Computed values

Formula & Method & Remark & Result \\
\hline
isolated Al adatom at an Zn-alloyed A-type step edge on Al(111) (Zn in alternate edge sites) & transition-state theory on PBEsol with r²SCAN+rVV10's prefactor & the same calculation in r2SCAN+rVV10 missed its lab check on barriers; the adatom is metastable, as it's lower once it enters or rearranges the surface; the added element's arrangement is assumed & step-edge diffusion hop rate per path along the lower side of the step at 25 °C 1.1e+06 s⁻¹; step-edge diffusion hop rate per path along the lower side of the step at 100 °C 2.6e+07 s⁻¹; step-edge diffusion hop rate per path along the lower side of the step at 250 °C 8.9e+08 s⁻¹; step-edge diffusion hop rate per path along the lower side of the step at 400 °C 6.4e+09 s⁻¹ \\
single Pt adatom at a square-microfacet (A-type) step on the Rh(111) surface & transition-state theory on PBEsol & the same calculation in r2SCAN+rVV10 missed its lab check on barriers & step-edge diffusion hop rate per path along the lower side of the step at 25 °C 3.3 s⁻¹; step-edge diffusion hop rate per path along the lower side of the step at 100 °C 850 s⁻¹; step-edge diffusion hop rate per path along the lower side of the step at 250 °C 470000 s⁻¹; step-edge diffusion hop rate per path along the lower side of the step at 400 °C 1.6e+07 s⁻¹ \\
single Mg adatom at a triangular-microfacet step edge (B step) on the (111) face of Cu & transition-state theory on r²SCAN+rVV10 & this method missed its lab check on barriers & step-edge diffusion hop rate per path along the lower side of the step at 25 °C 3.4e+09 s⁻¹; step-edge diffusion hop rate per path along the lower side of the step at 100 °C 1.3e+10 s⁻¹; step-edge diffusion hop rate per path along the lower side of the step at 250 °C 6.1e+10 s⁻¹ \\
lone Ag adatom at a step of V(110) whose edge runs along a close-packed row & transition-state theory on RPBE with PBEsol's prefactor & the same calculation in r2SCAN+rVV10 missed its lab check on barriers; only a scale, as the barrier is under 3 kT & step-edge diffusion hop rate per path along the lower side of the step at 400 °C 1.1e+11 s⁻¹ \\
a single Cu adatom at a B step (with a triangular microfacet) of Pd(111) & transition-state theory on RPBE with PBEsol's prefactor & the same calculation in r2SCAN+rVV10 missed its lab check on barriers; the slab's magnetism may be an artefact & step-edge diffusion hop rate per path along the lower side of the step at 25 °C 1.8e+07 s⁻¹; step-edge diffusion hop rate per path along the lower side of the step at 100 °C 1.9e+08 s⁻¹; step-edge diffusion hop rate per path along the lower side of the step at 250 °C 2.9e+09 s⁻¹; step-edge diffusion hop rate per path along the lower side of the step at 400 °C 1.3e+10 s⁻¹ \\
a single Cu adatom at a close-packed step of Pt(100) & transition-state theory on r²SCAN+rVV10 & this method missed its lab check on barriers; the program warned about an electronic state & step-edge diffusion hop rate per path along the lower side of the step at 25 °C 640 s⁻¹; step-edge diffusion hop rate per path along the lower side of the step at 100 °C 64000 s⁻¹; step-edge diffusion hop rate per path along the lower side of the step at 250 °C 1.2e+07 s⁻¹; step-edge diffusion hop rate per path along the lower side of the step at 400 °C 2.2e+08 s⁻¹ \\
a single Pt adatom at a B step (with a triangular microfacet) of Au(111) & transition-state theory on PBEsol with r²SCAN+rVV10's prefactor & the same calculation in r2SCAN+rVV10 missed its lab check on barriers; the adatom is metastable, as it's lower once it enters or rearranges the surface & step-edge diffusion hop rate per path along the lower side of the step at 25 °C 13 s⁻¹; step-edge diffusion hop rate per path along the lower side of the step at 100 °C 2300 s⁻¹; step-edge diffusion hop rate per path along the lower side of the step at 250 °C 840000 s⁻¹; step-edge diffusion hop rate per path along the lower side of the step at 400 °C 2.2e+07 s⁻¹ \\